DFT results

Q: What does OFR2 give for rhombohedral Zn4MgSe2Te3 in R3m?
A: The calculated bandgap is 0.9 eV.

Q: What does LDA (VWN) give for orthorhombic Ba4SeTe3 in Cmmm (biaxially strained by +1.6% in the (001) plane, cell otherwise fixed)?
A: The calculated bandgap is 1.6 eV.

Task: estimate the HSE result for trigonal cesium tantalum bismuth oxide Cs3Ta2BiO9 in P-3m1.
Answer: calculated bandgap 2.0 eV

Q: What does r2SCAN+D3(BJ)-ATM+SOC give for rhombohedral indium telluride In3Te4 in R-3m (-0.75% strain applied along the [1-100] axis)?
A: The calculated bandgap is 0.0 eV.

Task: estimate the HSE06+D3(BJ) result for monoclinic strontium calcium bismuth oxide SrCaBi4O8 in Cm.
Answer: calculated bandgap 3.7 eV

Task: estimate the HISS result for triclinic magnesium bismuth oxide MgBi4O8 in P-1.
Answer: calculated bandgap 2.7 eV

Task: estimate the HSE result for delafossite InCuO2.
Answer: calculated bandgap 1.7 eV

Q: What does HSE give for monoclinic SnCu4GeS6 in Cm?
A: The calculated bandgap is 0.7 eV.